Computed values

compound  symmetry  functional  result
Sc2V4Si5  Ibam, no. 72  r2SCAN meta-GGA  ρλ along the worst axis 240 ×10⁻¹⁶ Ω m²
Cs2Sc2TiSe6  C2/m, no. 12  HSE06 hybrid DFT  theoretical E_g (direct) 1.72 eV; bandgap calculated with spin–orbit coupling (SOC) 1.27 eV; theoretical direct gap E_g,dir with spin-orbit coupling included 1.56 eV
Y6SnP3S2  C2/m, no. 12  r2SCAN meta-GGA  bare plasma frequency ω_pl 3.15 eV; v_F,rms 5.85 ×10⁵ m/s; product of resistivity and mean free path 31.5 ×10⁻¹⁶ Ω m²; min. plasma freq. 2.72 eV; Drude plasma energy (maximum over directions) 3.57 eV; best-axis ρλ 24.0 ×10⁻¹⁶ Ω m²
CsFe2SnCl8  C2/m, no. 12  r2SCAN+U+rVV10  shortest Fe–Cl distance 2.21 Å; shortest Sn–Cl distance 2.90 Å; shortest Cs–Cl distance 3.29 Å
Cu3Au3Zn2  Immm, no. 71  r2SCAN meta-GGA  mean interband ε″ (800–2500 nm) 50
BaLa2Te4  Cmcm, no. 63  r2SCAN+rVV10 shifted to the HSE06 gap  theoretical absorption onset relative to the band gap 0.58 eV; photon energy at which the direct absorption coefficient reaches 10 μm⁻¹ 2.58 eV; direct absorption coefficient at 589 nm 1.8 per μm; ideal PCE at 0.5 μm absorber thickness (direct transitions only) 17.0 %
YNiP  P63/mmc, no. 194  r2SCAN meta-GGA  CIE L* 68; a* value 7; CIELAB b* 7; CIELAB chroma C* 10
NaMg2MnBr8  P2/m, no. 10  r2SCAN+U+rVV10 shifted to the HSE06 gap  n(0) 2.21; optical permittivity ε_opt 4.90; 589 nm refractive index 1.84; Δn (long-wavelength limit) 0.550; refractive-index anisotropy at 589 nm 0.217; photon energy at which the direct absorption coefficient reaches 1 μm⁻¹ 1.21 eV
LiTlTcBr6  P-31c, no. 163  r2SCAN+rVV10  ΔE to next VB (same spin) 0.14 eV
Hf2TiAlC  P4/mmm, no. 123  r2SCAN meta-GGA  Ti NQCC (absolute value) 82.7 MHz; highest Ti NQR frequency 17.7 MHz; V_zz at the Al nucleus -0.56 ×10²¹ V/m²; electric field gradient asymmetry η at the aluminum nucleus 0.00; Al NQCC (absolute value) 1.98 MHz; highest Al NQR frequency 0.594 MHz
Mg3Ag2Zn7  R-3m, no. 166  r2SCAN meta-GGA  wavelength of the reflectance dip 620 nm; reflectance R(λ_dip) 73 %
phenacite-type germanium nitride  -  r2SCAN meta-GGA  CBM effective mass 0.27 m0